Simulation summary

At the DFT-r2SCAN level, SrPbO3 (space group Imma) (remark: doubtful) shows an orientationally averaged effective hole mass (harmonic average) of 0.735 m_e. According to DFT-PBEsol, BaSrF2I2 (space group P21/m) (remark: doubtful) has an orientationally averaged effective hole mass (harmonic average) of 1.074 m_e. At the DFT-r2SCAN level, Ba1 O9 Sn1 Sr2 Zr2 (space group Cmmm) (remark: doubtful) shows an orientationally averaged effective hole mass (harmonic average) of 1.225 m_e. At the TASK level, O2 Te1 Y2 (space group I4/mmm) shows an orientationally averaged effective hole mass (harmonic average) of 0.433 m_e. At the DFT-PBE level, Al1 Ga1 Hg1 Te4 (space group C2) shows an orientationally averaged effective hole mass (harmonic average) of 0.220 m_e. According to DFT-r2SCAN, a 2D form of Pt1 S2 (space group P-3m1) (layer count 1) (remark: doubtful) has an orientationally averaged effective hole mass (harmonic average) of 0.765 m_e. At the DFT-PBE level, a 2D form of Cd1 Mo1 O6 Te1 (space group P-421m) (layer count 1) (remark: doubtful) shows an orientationally averaged effective hole mass (harmonic average) of 2.410 m_e. According to rev-vdW-DF2, a 2D form of ordered SnS1.5Se0.5 (space group Cm) (layer count 1) has an orientationally averaged effective hole mass (harmonic average) of 0.466 m_e.